First-principles data

Formula & Symmetry & System & Theory & Remark & Result \\
\hline
ordered W$_{0.75}$Mo$_{0.25}$SeTe & Pmm2, No. 25 & -3% [001] uniaxial strain, lateral dimensions fixed & PBE+D3(BJ) & - & strain energy 11.04 meV/atom; axial stress under uniaxial loading (tensile positive) -5.337 GPa \\
ordered Ga$_{0.5}$Al$_{0.5}$P$_{0.5}$Sb$_{0.5}$ & P3m1, No. 156 & +2.25% shear, axes [1$\bar{1}$00] and [0001] & MS2 & - & strain energy 1.208 meV/atom; tangential stress 0.696 GPa \\
HfNbTi$_2$O$_8$ & Cm, No. 8 & +1.5% (001) biaxial strain & DFT (PBEsol) & - & strain energy 5.607 meV/atom; ⟨σ$_∥$⟩ (tension positive) 4.846 GPa \\
FeTi$_2$S$_4$ & C2/m, No. 12 & +2% (001) biaxial strain & DFT (LDA) & - & strain energy 9.769 meV/atom; ⟨σ$_∥$⟩ (tension positive) 5.305 GPa \\
GaAl$_5$As$_6$ & Pmm2, No. 25 & ε_[010] = +2%, uniaxial & GFN1-xTB (tight binding) & - & strain energy 2.003 meV/atom; axial stress under uniaxial loading (tensile positive) 1.428 GPa \\
TiBi$_2$S$_6$ & Fdd2, No. 43 & +1.5% (001) biaxial strain & DFT (LDA) & doubtful: it relaxed to a cell whose proportions differ from the given one's by over 8% & strain energy 1.226 meV/atom; ⟨σ$_∥$⟩ (tension positive) 0.462 GPa \\
ordered InP$_{0.25}$As$_{0.25}$Sb$_{0.5}$ & Cm, No. 8 & +3% (001) biaxial strain & DFT (PBEsol) & - & strain energy 12.68 meV/atom; ⟨σ$_∥$⟩ (tension positive) 2.177 GPa \\
ordered Zr$_{0.75}$Ti$_{0.25}$PtSi & Pm, No. 6 & (001) biaxial strain, ε$_∥$ = +2%, ε$_⊥$ = 0 & DFT (PBEsol) & - & strain energy 16.81 meV/atom; ⟨σ$_∥$⟩ (tension positive) 8.171 GPa \\
SiO$_2$ (silica) & Pna2$_1$, No. 33 & ε_[010] = +2.4%, uniaxial & non-SCC DFTB (tight binding) & - & strain energy 1.195 meV/atom; axial stress under uniaxial loading (tensile positive) 1.146 GPa \\
ZrSn$_3$S$_8$ & R$\bar{3}$m, No. 166 & ε_[0001] = +0.8%, uniaxial & PET-OMat-S (machine-learned potential) & - & strain energy 0.321 meV/atom; axial stress under uniaxial loading (tensile positive) 0.539 GPa \\
YTi4Cu3O12 & Im-3 & +0.8% uniaxial strain along [111] & CHGNet 0.3.0 (machine-learned potential) & - & strain energy 0.325 meV/atom; axial stress under uniaxial loading (tensile positive) 1.290 GPa \\
orthorhombic NiGe & Pnma & +1.12% shear strain between [001] and [010] & SevenNet-l3i5 (machine-learned potential) & - & strain energy 0.241 meV/atom; tangential stress 0.503 GPa \\
TiSi$_2$O$_6$ & C2, No. 5 & ε_[010] = -3.6%, uniaxial & MACE-MPA-0 (machine-learned potential) & - & strain energy 4.275 meV/atom; axial stress under uniaxial loading (tensile positive) -2.543 GPa \\
Ga2O3 & R-3 & +2.4% uniaxial strain along [0001] & DFT (PBE) & doubtful: it includes the strain energy of another functional's geometry & strain energy -5.441 meV/atom \\
ordered Zn$_{0.5}$Hg$_{0.5}$I$_2$ & P$\bar{4}$m2, No. 115 & +2.4% (001) biaxial strain & PBE+D3(BJ) & - & strain energy 3.610 meV/atom; ⟨σ$_∥$⟩ (tension positive) 0.608 GPa \\
Ba3ZrTi2O9 & Cmmm & -1.6% uniaxial strain along [100] & DFT (PBE) & - & strain energy 2.988 meV/atom; axial stress under uniaxial loading (tensile positive) -4.184 GPa \\
Sn2SeTe & R-3m & +4.5% uniaxial strain along [1-100], other dimensions held & DFT (LDA) & - & strain energy 15.72 meV/atom; axial stress under uniaxial loading (tensile positive) 3.778 GPa \\
ordered Hg$_{0.5}$Zn$_{0.5}$S & P3m1, No. 156 & (11$\bar{2}$0) biaxial strain, ε$_∥$ = +3%, ε$_⊥$ = 0 & DFT (r2SCAN) & - & strain energy 19.03 meV/atom; ⟨σ$_∥$⟩ (tension positive) 4.206 GPa \\
ordered AlTa$_{0.5}$Nb$_{0.5}$N$_2$O & P1, No. 1 & +1% (001) biaxial strain & SevenNet-l3i5+D3(BJ) (machine-learned potential) & - & strain energy 1.397 meV/atom; ⟨σ$_∥$⟩ (tension positive) 1.376 GPa \\
MnO & R-3m & -0.5% biaxial strain in the (0001) plane & PET-OMat-S (machine-learned potential) & doubtful & strain energy 0.441 meV/atom; ⟨σ$_∥$⟩ (tension positive) -1.260 GPa \\
PtCuSn$_2$ & Pnnm, No. 58 & +3% (001) biaxial strain & PET-OMAD-S (machine-learned potential) & - & strain energy 15.62 meV/atom; ⟨σ$_∥$⟩ (tension positive) 4.172 GPa \\
ordered Hf$_{0.5}$Zr$_{0.25}$Ti$_{0.25}$O$_2$ & Pm, No. 6 & ε_[010] = -0.8%, uniaxial & PET-MAD-S 1.6 (machine-learned potential) & - & strain energy 0.482 meV/atom; axial stress under uniaxial loading (tensile positive) -1.699 GPa \\
ordered Ge$_{0.25}$Si$_{0.75}$ & Cm, No. 8 & ε_[001] = -1%, uniaxial & MACE-MPA-0 (machine-learned potential) & - & strain energy 0.658 meV/atom; axial stress under uniaxial loading (tensile positive) -0.922 GPa \\
ordered W$_{0.5}$Mo$_{0.5}$N & P3m1, No. 156 & (0001) biaxial strain, ε$_∥$ = +1.5%, ε$_⊥$ = 0 & DFT (LDA) & doubtful & strain energy 11.47 meV/atom \\
α-aluminum fluoride & R$\bar{3}$c, No. 167 & +0.75% shear, axes [1$\bar{1}$00] and [11$\bar{2}$0] & optB88-vdW & - & strain energy 0.144 meV/atom; tangential stress 0.578 GPa \\
La$_2$FeCoO$_6$ & P$\bar{1}$, No. 2 & ε_[100] = +4.5%, uniaxial & MACE-MPA-0 (machine-learned potential) & - & strain energy 2.852 meV/atom; axial stress under uniaxial loading (tensile positive) 2.825 GPa \\
VSnSe4 & - & sheet, +1% uniaxial strain in its plane, at right angles to a shortest lattice vector & PET-OMat-S (machine-learned potential) & - & strain energy 0.639 meV/atom; uniaxial membrane stress (negative in compression) 0.506 N/m \\
AlGa$_5$Se$_6$ & - & free-standing 2D crystal, under an in-plane biaxial strain of +1.5% & DFT (PBE) & - & strain energy 3.091 meV/atom; average in-plane stress (tensile positive) 1.198 N/m \\
hexagonal WC & P-6m2 & +1.5% biaxial strain in the (0001) plane & PET-OMAD-S (machine-learned potential) & - & strain energy 10.42 meV/atom; ⟨σ$_∥$⟩ (tension positive) 10.56 GPa \\
Nb$_3$ZrO$_8$ & Cmmm, No. 65 & +2.4% (010) biaxial strain & DFT (PBEsol) & - & strain energy 18.82 meV/atom; ⟨σ$_∥$⟩ (tension positive) 11.84 GPa \\
δ′-NbN & P63/mmc & -3% biaxial strain in the (10-10) plane, other dimensions held & PET-OMAD-S (machine-learned potential) & - & strain energy 43.78 meV/atom; ⟨σ$_∥$⟩ (tension positive) -24.14 GPa \\
marcasite-type ruthenium diarsenide & - & ε_[010] = -0.75%, uniaxial & DFT (PBEsol) & - & strain energy 1.114 meV/atom; axial stress under uniaxial loading (tensile positive) -2.781 GPa \\